Computed values

formula & theory & remark & result \\
\hline
one O2 molecule on free-standing graphene with a divacancy whose 4 rim atoms are replaced by O & RPBE-D3(0) on r2SCAN+rVV10 geometries & r2SCAN+rVV10 missed its lab check on the few such cases measured; partly strain, at r2SCAN+rVV10's lattice constant & relative energy of the membrane-crossing TS (free gas + sheet = 0) 4.10 eV; energy barrier E_b for crossing the membrane from the physisorption well 4.23 eV \\
single H2 on free-standing 1L 1H-MoS2 (one molecule) with a one-ring hole of three Mo and three S columns & RPBE-D3(0) on r2SCAN+rVV10 geometries & r2SCAN+rVV10 missed its lab check on the few such cases measured; the empty sheet may be in a higher spin state; one such state, which may not be the lowest & chemisorbed-state energy referenced to the gas phase -0.49 eV \\
He/1H-WSe2 (one He atom, free-standing monolayer, one top-side V_Se) & HSE06-D3(BJ) on r2SCAN+rVV10 geometries & r2SCAN+rVV10 missed its lab check on the few such cases measured; partly strain, at r2SCAN+rVV10's lattice constant & relative energy of the membrane-crossing TS (free gas + sheet = 0) 5.13 eV; barrier to pass through the sheet from the upper-side physisorption well 5.16 eV \\
one He atom on free-standing pristine monolayer 1H-MoTe2 & rev-vdW-DF2 on r2SCAN+rVV10 geometries & r2SCAN+rVV10 missed its lab check on the few such cases measured; partly strain, at r2SCAN+rVV10's lattice constant & relative energy of the membrane-crossing TS (free gas + sheet = 0) 3.69 eV; energy barrier E_b for crossing the membrane from the physisorption well 3.71 eV; height of the highest peak of the crossing energy profile above the well within the opening 0.31 eV \\